* free-standing (001) slab of monoclinic (P21/c) Hf₀.₅Zr₀.₅O₂ with 6 cation layers, 3 H₂O adsorbed on each side of the slab per 27 Å² cell, alternating Hf and Zr cation planes: HSE06 on r²SCAN+rVV10 geometries (remark: this method missed its lab check; some molecules are loosely bound and turn easily; sensitive to the arrangement of H; the k-mesh can miss a band edge) ionisation energy (from the bulk band edge, face with the higher vacuum level) 7.85 eV
* P42/mnm bct AlN (100) film, free-standing, 6 cation layers, Miller indices referred to a 5.3 × 5.3 × 3.1 Å cell, 2×1 surface cell, 3 H₂O adsorbed per 33 Å² cell on each surface: r²SCAN+rVV10 (remark: not checked against measurements; sensitive to the arrangement of H; the k-mesh can miss a band edge) ionisation energy (mean of both faces) 5.59 eV, electron affinity (mean of both faces) 1.41 eV, calculated band gap (counting any surface states) 4.18 eV
* polar o-phase (Pca21) ZrO₂ (101) film with 8 layers of metal ions and vacuum on both sides, polar axis: c, adsorbed NH₃: 3 per face, cell area: 37 Å²: r²SCAN+rVV10 (remark: not checked against measurements; it may have no barrier to the lower form; sensitive to the arrangement of H; only metastable; the k-mesh can miss a band edge) ionisation energy (polarization's negative face) 4.47 eV, electron affinity (polarization's negative face) 1.89 eV
* polar o-phase (Pca21) HfO₂ (010) film with 6 layers of metal ions and vacuum on both sides, polar axis c, 2×1 cell, bare, doped with 1 La for Hf and 1 interstitial H per 53 Å² cell, dopants in the second cation layer at the face with the higher vacuum level before doping: r²SCAN+rVV10 (remark: not checked against measurements; the k-mesh can miss a band edge) ionisation energy (face with the higher vacuum level before doping) 8.11 eV, ionisation energy (face with the lower vacuum level before doping) 8.11 eV, electron affinity (face with the higher vacuum level before doping) 3.77 eV, electron affinity (face with the lower vacuum level before doping) 3.77 eV, calculated band gap (counting any surface states) 4.34 eV
* substrate-free (-201) film of beta-Ga₂O₃ (C2/m) made up of 6 cationic layers, Cl-substituted ending, 1 times 2 Cl in place of one O, per face per 45 Å² cell, 2×1, hkl relative to a 12.2 Å × 3.0 Å × 5.8 Å cell: r²SCAN+rVV10 (remark: the same calculation in HSE06 missed its lab check; the k-mesh can miss a band edge) ionisation energy (from the bulk band edge, mean of both faces) 8.94 eV
* free-standing (001) slab of monoclinic (P21/c) HfO₂ with 6 cation layers, (2×1) surface supercell, unpassivated, 1 Nb_Hf + 1 N_O per 53 Å², dopants in the subsurface (second) cation layer: one-shot HSE06 on r²SCAN+rVV10 orbitals and geometries (remark: not checked against measurements; the k-mesh can miss a band edge) ionisation energy (face near the dopants) 8.02 eV, ionisation energy (far face) 8.17 eV, electron affinity (face near the dopants) 3.33 eV, electron affinity (far face) 3.49 eV, calculated band gap (counting any surface states) 4.68 eV
* free-standing (001) slab of monoclinic (P21/c) ZrO₂ with 6 cation layers, (2×1) surface supercell, unpassivated, 2 Lu_Zr + 1 V_O per 54 Å², dopants in the top cation layer: one-shot HSE06 on r²SCAN+rVV10 orbitals and geometries (remark: not checked against measurements; the k-mesh can miss a band edge; 4f levels left out) ionisation energy (face near the dopants) 7.64 eV, ionisation energy (far face) 8.52 eV, electron affinity (face near the dopants) 2.48 eV, electron affinity (far face) 3.36 eV, calculated band gap (counting any surface states) 5.16 eV
* freestanding (101)-oriented tetragonal ZrO₂ (P42/nmc) thin film with a thickness of 6 cation layers, bare slab with 1 Be replacing Zr in the second cation layer and 1 oxygen vacancy per 45 Å² in-plane cell, indices in the 3.6 × 3.6 × 5.2 Å basis: r²SCAN+rVV10 (remark: not checked against measurements; the doped film is only metastable; the k-mesh can miss a band edge) ionisation energy (face near the dopants) 6.24 eV, ionisation energy (far face) 7.15 eV, electron affinity (face near the dopants) 2.00 eV, electron affinity (far face) 2.92 eV, calculated band gap (counting any surface states) 4.24 eV